| Compound | Space group | System | Theory | Remark | Result |
|---|---|---|---|---|---|
| CuCdF4 | I4/mcm | (101) surface, ending in F over Cd, from the bulk band edges | r2SCAN | - | E_vac − E_CBM 4.76 eV |
| tetragonal Nb₂RuPdSn₂ (110) | I4̄2d | outermost layer Nb₂RuPdSn₂, subsurface Nb₂RuPdSn₂, from the bulk band edges | r2SCAN | - | E_vac − E_CBM 3.88 eV |
| orthorhombic BaSbF₅ (011) | Pbcm | outermost layer F, subsurface F, F, F and SbF, from the bulk band edges | HSE06 | - | E_vac − E_CBM 1.34 eV |
| tetragonal Rb₂Sc₂As₂O | I4/mmm | - | r2SCAN+rVV10 | - | ΔE_hull 8 meV atom⁻¹; E_coh 4.44 eV atom⁻¹; mass density 4.21 g/cc |
| w-aluminium nitride | - | Mo substituting for Al (MoAl), growth conditions most conducive to defect formation | r2SCAN with HSE06 band edges | - | E_f(q = -3, EF = E_VBM) 19.84 eV |
| monoclinic silicon(IV) selenide (SiSe₂) | P2₁/c | Mn substituting for Si (MnSi), on the 4e position, fractional coordinates 0.34, 0.15, 0.72 | r2SCAN+rVV10 with HSE06 band edges | - | photoluminescence linewidth at 300 K for recombination of a conduction-band electron with the defect in charge state 0 0.33 eV |
| defect chalcopyrite CdAl2Te4 | I-4 | N on Te's site | r2SCAN+rVV10 with HSE06 band edges | further charges may be stable | photoluminescence linewidth at 300 K for recombination of a conduction-band electron with the defect in charge state 0 0.36 eV |
| monoclinic lithium hexatitanate (Li₂Ti₆O₁₃) | C2/m | N substituting for O (NO), 4i site at (0.3, 0, 0.57) | HSE06 | further charges may be stable | (3+/-) CTL above the VBM 1.97 eV; (3+/-) CTL below the CBM 2.66 eV |
| VTeS | P3m1 | - | r2SCAN+rVV10 | - | heat of formation -0.76 eV atom⁻¹ |
| Sr2TiO(PO4)2 | Cc | N on O's site, site 4a at 0.38 0.13 0.29 | r2SCAN with HSE06 band edges | - | photoluminescence linewidth at 300 K for recombination of a conduction-band electron with the defect in charge state 0 0.81 eV |
| monoclinic Y₂ZnO₄ | C2/m | Mg substituting for Y (MgY), 4i site at (0.11, 0, 0.45) | r2SCAN with HSE06 band edges | - | E_ZPL (electron capture, initial charge 0) 3.45 eV; lattice relaxation energy for electron capture by the 0 charge state 1.47 eV; ⟨ħω⟩ (e⁻ capture, initial q = 0) 56 meV; lower bound on the electron–phonon coupling strength (Huang–Rhys S) for electron capture at defect charge 0 26.3; classical barrier for electron capture by multiphonon emission at a center of charge 0 0.66 eV; emission maximum assuming radiative electron capture by a center of charge 0 1.98 eV |
| orthorhombic Li₄Ca(BO₃)₂ | Pnnm | Na substituting for Ca (NaCa), growth conditions most conducive to defect formation | r2SCAN with HSE06 band edges | further charges may be stable | E_f(q = 0, EF = E_VBM) 1.08 eV; E_f(q = -1, EF = E_VBM) 2.86 eV |
| rhombohedral lithium hexafluorotantalate (LiTaF₆) | R3̄ | F interstitial (Fᵢ), growth conditions most conducive to defect formation | r2SCAN with HSE06 band edges | - | midgap formation energy 0.88 eV |
| monoclinic Ta₃SBr₇ | Cm | Se substituting for Br (SeBr), Wyckoff position 4b at (0.18, 0.25, 0.27), most favourable chemical potential limit for the defect | r2SCAN+rVV10 with HSE06 band edges | - | E_f(q = +1, EF = E_VBM) 0.32 eV; E_f(q = 0, EF = E_VBM) 0.35 eV; E_f(q = -1, EF = E_VBM) 1.28 eV |
| zinc-blende ZnTe | - | Oᵢ migration, 2- charge state | HSE06 | this method missed its lab check | three-dimensional diffusion barrier 1.87 eV |
| Sr2MnZrO6 | Fm-3m | (311) surface, ending in O (out of SrO3) over Mn, SrO3 and Zr, from the bulk band edges | r2SCAN+U | - | E_vac − E_CBM 3.92 eV |
| monoclinic BaSrSiS₄ (101̄) | P2₁/m | outermost layer Sr, subsurface S, from the bulk band edges | HSE06 | - | E_vac − E_CBM 1.13 eV |
| tetragonal CrTa₂O₆ | P4₂/mnm | - | r2SCAN | - | ΔE_hull 16 meV atom⁻¹; E_coh 6.90 eV atom⁻¹; mass density 8.44 g/cc; spin-orbit-corrected formation energy per atom -2.843 eV atom⁻¹ |
| Ca3IrO6 | P21/c | (10-1) surface, ending in O over O | r2SCAN | - | filled surface-state position with respect to the VB maximum 0.48 eV; isotropic part of the surface stress tensor (positive for tension) -0.5 N/m |
| trigonal ScAlTeO₆ | P3̄1c | Sc vacancy defect (VSc) | r2SCAN with HSE06 band edges | - | photoluminescence linewidth at 300 K for recombination of a conduction-band electron with the defect in charge state -2 0.76 eV |
| α-ruthenium tetraphosphide (001) | P2₁/c | outermost layer 2 P, subsurface P, from the bulk band edges | HSE06 | - | E_vac − E_CBM 4.40 eV |
| 4H-carborundum | - | pair made of B substituting for C and Sc substituting for Si (BC–ScSi) | HSE06 | B_C–Sc_Si can rearrange into a lower defect | metastable (2+/+) CTL above the VBM 0.31 eV; metastable (2+/+) CTL below the CBM 2.83 eV |
| monoclinic bismuth orthoborate (BiBO₃) | P2₁/c | Cl substituting for O (ClO), on the 4e position, fractional coordinates 0.17, 0.62, 0.47 | DD-RSH-CAM | - | (+/0) CTL above the VBM 4.20 eV; (+/0) CTL below the CBM 1.18 eV |
| tetragonal MgHgSi₂As₄ (101) | I4̄ | outermost layer half a plane of Hg, subsurface As, from the bulk band edges | HSE06 | - | E_vac − E_CBM 3.74 eV |